Calculated properties

clean NiSi(010) (Pnma setting, b the shortest axis), Cr atom (in C5CrO5; bonded to 5 C, and to Si and Ni of the surface) of reacted Cr(CO)6 (split into C5CrO5 (on Ni and Si) and CO (on Ni)), adsorption density 0.89 nm⁻² by RPBE ΔSCF on r2SCAN+rVV10 geometries (remark: its lab check passed, but had no case like this; the thin slab distorts; the surface is metastable, as it has a lower form; its calibration, in a metal, may not carry over; other products may be lower; less sure for a transition metal in a compound) => Cr 2p3/2 core-electron binding energy (CEBE) from E_F on a scale anchored to one measured line 574.62 eV
bare RuAl (110) substrate, Cr atom (in C5CrO5; bonded to 5 C and O, and to 2 Al of the surface) of reacted Cr(CO)6 (split into C5CrO5 (on Al and Ru) and CO (on Al and Ru)), adsorption density 1.00 nm⁻² by r2SCAN ΔSCF on r2SCAN+rVV10 geometries (remark: its lab check passed, but had no case like this; its calibration, in a metal, may not carry over; other products may be lower; less sure for a transition metal in a compound) => Cr 2p3/2 core-electron binding energy (CEBE) from E_F on a scale anchored to one measured line 573.79 eV
gaseous hexacarbonylchromium (Cr(CO)6), Cr atom (bonded to 6 C), isolated gas-phase molecule by r2SCAN ΔSCF on r2SCAN+rVV10 geometries (remark: its calibration, in a metal, may not carry over; less sure for a transition metal in a compound) => Cr 2p3/2 binding energy (referenced to the vacuum level, calibrated to one measured line) 581.66 eV
gaseous dichlorodioxochromium (CrO2Cl2), Cr atom (bonded to 2 O and 2 Cl), isolated gas-phase molecule by PBEsol ΔSCF on r2SCAN+rVV10 geometries (remark: its calibration, in a metal, may not carry over; functionals disagree widely; less sure for a transition metal in a compound) => Cr 2p3/2 binding energy (referenced to the vacuum level, calibrated to one measured line) 586.28 eV